According to HISS, a H–vacancy defect pair ($\mathrm{H_{i}}$–$\mathrm{V_{O}}$) in alpha-quartz SiO$_{2}$ (total magnetic moment 0 μB for q = +3 and 1 μB for q = +2) (remark: one charge is never the lowest (negative U); the pair isn't bound at some charges; an unsure charge correction; the carrier changes its orbital on the way; such barriers missed their lab check, and real ones can be far lower) has a non-radiative electron-capture barrier by Marcus theory, starting from charge state +3 of 0.70 eV, a classical barrier for hole capture at charge state +2 (configuration-coordinate diagram) of 0.61 eV and a Marcus activation energy for hole capture by the defect in charge state +2 of 0.24 eV.
According to r²SCAN ΔSCF on r²SCAN+rVV10 geometries, a surface Hf atom (bonded to 3 O and 4 F, and to C of the adsorbate; 2.2 Å below the adsorbate-free surface's top heavy atom) beside intact adsorbed AlMe3 on fluorinated monoclinic HfO2(-111), with 18.3 F per nm² (coverage 0.76 per nm²) (remark: its lab check passed, but had no case like this; the surface is metastable, as it has a lower form; partly dissociated, with a bond stretched by over 18%; at best metastable, as a reacted form is lower; a bond of the surface opens; less sure, as electrons probably drifted into a level that the hole pulls down; less sure for a transition metal in a compound) has a Hf 4f7/2 core-level shift with respect to the substrate line of 0.55 eV and a final-state relaxation term in BE(Hf 4f7/2) − BE(substrate Hf 4f7/2) of 0.06 eV.